[r2SCAN+SOC] monoclinic Mg3LaRh8 (No. 8), neutral Mg_Rh center (site 4 of 4), 36-atom cell: density of states within about 0.4 eV of the Fermi energy = 0.770 states/eV per atom
[r2SCAN+D3(BJ)-ATM] MAX-phase Ti2GaC, F_C center, 1 in 8: density of states within about 0.4 eV of the Fermi energy = 0.400 states/eV per atom
[DFT-r2SCAN] trigonal Ti2Ru3Ga (No. 164), neutral Ti_Ru center (next to 1 Ga, 6 Ru and 7 Ti), 36-atom cell: density of states within about 0.4 eV of the Fermi energy = 0.490 states/eV per atom
[DFT-HSE06] TiAg3Zn12 (P4/mmm), Cd substituting for Ag (site 1 of 2), 1 in 6: density of states within about 0.4 eV of the Fermi energy = 0.250 states/eV per atom
[MVS] tetragonal Mg3PtPd2 (No. 123): density of states within about 0.4 eV of the Fermi energy = 0.263 states/eV per atom
[HISS] tetragonal Sr2Ag4SbAs3 (No. 115), neutral Sb_i center, 30-atom cell: density of states within about 0.4 eV of the Fermi energy = 0.180 states/eV per atom
[r2SCAN+D3(BJ)-ATM] Ta4W3Mo4 (C2/m), neutral W vacancy (next to 4 Mo, 2 Ta and 2 W), 44-atom cell: density of states within about 0.4 eV of the Fermi energy = 0.606 states/eV per atom
[r2SCAN+SOC] Cu3Au-type PtCu3: density of states within about 0.4 eV of the Fermi energy = 0.476 states/eV per atom
[DFT-PBEsol] tetragonal CrPt2Al (No. 123), neutral Cr_Pt center, 32-atom cell (remark: doubtful): density of states within about 0.4 eV of the Fermi energy = 0.565 states/eV per atom, electron spin polarization in an energy window around EF = 35.38 %, net magnetic moment of the simulation cell (spin only) = 25.09 Bohr magnetons, maximum local spin moment = 3.095 Bohr magnetons
[mBEEF] monoclinic HfZr2TaSe8 (No. 12), Cl_Se center (site 4 of 4), 1 in 16: density of states within about 0.4 eV of the Fermi energy = 0.379 states/eV per atom
[r2SCAN+SOC] TiWP2 (P-3m1): density of states within about 0.4 eV of the Fermi energy = 0.428 states/eV per atom
[DFT-PBEsol] La2RhNiB2N2 (P-4m2): density of states within about 0.4 eV of the Fermi energy = 0.300 states/eV per atom, G_Hill = 77.49 GPa, aggregate Young's modulus Y (VRH) = 202.7 GPa, C11 = 252.4 GPa, C12 = 137.6 GPa, C13 = 128.7 GPa
[r2SCAN+D3(BJ)-ATM] monoclinic Mg2Ru2P (No. 12), neutral O_i center, 30-atom cell: density of states within about 0.4 eV of the Fermi energy = 0.376 states/eV per atom
[DFT-PBEsol] tetragonal FePtPd2 (No. 123): density of states within about 0.4 eV of the Fermi energy = 1.039 states/eV per atom, electron spin polarization in an energy window around EF = -43.28 %, maximum local spin moment = 3.306 Bohr magnetons
[BEEF-vdW] Hf2NbMn8Al (P3m1), Sc substituting for Hf (next to 3 Al, 12 Mn and 1 Nb), 1 in 6: density of states within about 0.4 eV of the Fermi energy = 1.220 states/eV per atom, electron spin polarization in an energy window around EF = 5.74 %, maximum local spin moment = 0.932 Bohr magnetons
[DFT (LDA)] orthorhombic Co3Ni3Si4 (No. 25): density of states within about 0.4 eV of the Fermi energy = 0.775 states/eV per atom, electron spin polarization in an energy window around EF = -11.94 %, maximum local spin moment = 0.431 Bohr magnetons
[r2SCAN+D3(BJ)+SOC] tetragonal Cu2PS4 (No. 121), As_P center, 1 in 8: density of states within about 0.4 eV of the Fermi energy = 0.699 states/eV per atom
[AM05] trigonal Hf3Pt2NiAl3 (No. 157), neutral V_Pt center, 27-atom cell: density of states within about 0.4 eV of the Fermi energy = 0.426 states/eV per atom
[r2SCAN+SOC] trigonal CV2 (No. 164), Ir_V center, 1 in 18: density of states within about 0.4 eV of the Fermi energy = 0.527 states/eV per atom
[DFT-HSE06] Ni3Si (Pm-3m), Cd substituting for Ni, 1 in 24: density of states within about 0.4 eV of the Fermi energy = 0.229 states/eV per atom
[SCAN+rVV10] trigonal BaSrZn6In (No. 156): density of states within about 0.4 eV of the Fermi energy = 0.451 states/eV per atom
[v2-sregTM] triclinic MgCoZn11 (No. 2), neutral V_Zn center (next to 1 Co, 1 Mg and 12 Zn), 26-atom cell (remark: doubtful: a label or description may not fit the structure that was computed): density of states within about 0.4 eV of the Fermi energy = 0.336 states/eV per atom
[DFT-HSE06] hexagonal Zr3Nb2Ge3 (No. 193), neutral Zr_Nb center, 32-atom cell: density of states within about 0.4 eV of the Fermi energy = 0.431 states/eV per atom
[DFT-HSE06] hexagonal Co2Al5 (No. 194), Ir_Co center (12-fold site), 1 in 8: density of states within about 0.4 eV of the Fermi energy = 0.145 states/eV per atom